Calculations on the SrPd2Ge2(1 0 0) surface (I4/mmm) (6.5 Å film) with r²SCAN yield a mean distance to the nearest neighbour of 2.623 Å, a distance between the film's outermost nuclei of 4.499 Å and a shortest distance between two atoms of 2.423 Å.
With GGA-PBEsol, we obtain for the TiMoPt2Ni2(0 1 0) surface (Cm) (8.2 Å film) a mean distance to the nearest neighbour of 2.506 Å, a distance between the film's outermost nuclei of 6.934 Å and a shortest distance between two atoms of 2.403 Å.
With GGA-PBE, we obtain for the AlN(10-10) surface (10.8 Å film) a mean distance to the nearest neighbour of 1.853 Å, a distance between the film's outermost nuclei of 8.974 Å and a shortest distance between two atoms of 1.779 Å.
Calculations on the ordered In0.25Ga0.5Al0.25P(0 1 0) surface (Cm) (3.9 Å film) with GGA-PBEsol yield a mean distance to the nearest neighbour of 2.314 Å, a distance between the film's outermost nuclei of 2.682 Å and a shortest distance between two atoms of 2.282 Å.
Calculations on the (111) surface of W (Pm-3n) (6.9 Å film) with GGA-PBEsol yield a mean distance to the nearest neighbour of 2.594 Å, a distance between the film's outermost nuclei of 5.313 Å and a shortest distance between two atoms of 2.570 Å.
Calculations on the ZrPtSi2(1 0 0) surface (Pmn21) (4.1 Å film) with GGA-PBEsol yield a mean distance to the nearest neighbour of 2.500 Å, a distance between the film's outermost nuclei of 2.295 Å and a shortest distance between two atoms of 2.414 Å.
Calculations on ordered Hf0.5Ti0.5GeO4 (I-4) with GGA-PBEsol yield a mean distance to the nearest neighbour of 1.828 Å, a lattice constant a of 4.776 Å and a lattice constant c of 10.36 Å.
With r²SCAN, we obtain for the BaGeO3(0 0 1) surface (P212121) (12.8 Å film) a mean distance to the nearest neighbour of 1.924 Å, a distance between the film's outermost nuclei of 10.74 Å and a shortest distance between two atoms of 1.709 Å.
Calculations on a sheet of CuSnO2 (P4mm) (1 layer) with PBE+D3(BJ) yield a mean distance to the nearest neighbour of 2.022 Å, a height between the outermost atoms of 1.563 Å and a lattice constant a of 3.821 Å.
Calculations on the ZrTi2N3(10-10) surface (P-3m1) (8.0 Å film) with r²SCAN yield a mean distance to the nearest neighbour of 2.031 Å, a distance between the film's outermost nuclei of 6.813 Å and a shortest distance between two atoms of 1.947 Å.
Calculations on the (100) surface of BaFe2PAs (I4mm) (5.7 Å film) with GGA-PBEsol (remark: doubtful) yield a mean distance to the nearest neighbour of 2.395 Å, a distance between the film's outermost nuclei of 4.290 Å and a shortest distance between two atoms of 2.095 Å.
Calculations on the BiAlO3(1 0 0) surface (C2/m) (11.8 Å film) with GGA-PBE yield a mean distance to the nearest neighbour of 1.966 Å, a distance between the film's outermost nuclei of 10.04 Å and a shortest distance between two atoms of 1.846 Å.
With GGA-PBE, we obtain for a nanosheet of Hf2ZrSe2S3Te a mean distance to the nearest neighbour of 2.613 Å, a height between the outermost atoms of 3.474 Å, a lattice constant a of 3.755 Å, a lattice constant b of 19.46 Å, a mean distance from S to its 3 nearest neighbours of 2.551 Å and a mean distance from Se to its 3 nearest neighbours of 2.699 Å.
Calculations on the (010) surface of FeB-type TiSi (Pnma) (9.1 Å film) with GGA-PBEsol yield a mean distance to the nearest neighbour of 2.442 Å, a distance between the film's outermost nuclei of 7.442 Å and a shortest distance between two atoms of 2.368 Å.
Calculations on the (010) surface of TiNbMo2 (Imm2) (4.4 Å film) with GGA-PBEsol yield a mean distance to the nearest neighbour of 2.562 Å, a distance between the film's outermost nuclei of 2.252 Å and a shortest distance between two atoms of 2.561 Å.
With GGA-PBEsol, we obtain for the ordered PdGe0.5Si0.5(1 0 0) surface (Pmn21) (3.5 Å film) a mean distance to the nearest neighbour of 2.329 Å, a distance between the film's outermost nuclei of 2.429 Å and a shortest distance between two atoms of 2.270 Å.
Calculations on the ordered Hg0.5Zn0.5S(11-20) surface (P3m1) (5.9 Å film) with GGA-PBEsol yield a mean distance to the nearest neighbour of 2.322 Å, a distance between the film's outermost nuclei of 4.427 Å and a shortest distance between two atoms of 2.244 Å.
With r²SCAN, we obtain for the (11-20) surface of In2AlAs2Sb (P3m1) (8.6 Å film) a mean distance to the nearest neighbour of 2.583 Å, a distance between the film's outermost nuclei of 7.655 Å and a shortest distance between two atoms of 2.458 Å.
Calculations on a (11-20)-oriented surface of pilsenite (Bi4Te3) (11.1 Å film) with GGA-PBEsol yield a mean distance to the nearest neighbour of 3.008 Å, a distance between the film's outermost nuclei of 8.773 Å and a shortest distance between two atoms of 2.939 Å.
With GGA-PBE, we obtain for the (110) surface of rock-salt BaS (Fm-3m) (9.1 Å film) a mean distance to the nearest neighbour of 3.043 Å, a distance between the film's outermost nuclei of 6.562 Å and a shortest distance between two atoms of 3.035 Å.
With GGA-PBE, we obtain for the Na2LiCo3O6(1 0 0) surface (C2/m) (6.3 Å film) a mean distance to the nearest neighbour of 1.977 Å, a distance between the film's outermost nuclei of 4.589 Å and a shortest distance between two atoms of 1.861 Å.
Calculations on the ordered Ta0.5Nb0.5C(11-20) surface (P-6m2) (6.1 Å film) with GGA-PBEsol yield a mean distance to the nearest neighbour of 2.099 Å, a distance between the film's outermost nuclei of 4.418 Å and a shortest distance between two atoms of 2.023 Å.
Calculations on the hexagonal Ni2P(10-10) surface (15.1 Å film) with GGA-PBEsol yield a mean distance to the nearest neighbour of 2.212 Å, a distance between the film's outermost nuclei of 13.61 Å and a shortest distance between two atoms of 2.142 Å.
With GGA-PBEsol, we obtain for a sheet of In3Al2GaSe3Te3 a mean distance to the nearest neighbour of 2.610 Å, a height between the outermost atoms of 5.222 Å, a lattice constant a of 6.922 Å, a mean distance from Ga to its 4 nearest neighbours of 2.591 Å and a mean distance from Al to its 4 nearest neighbours of 2.546 Å.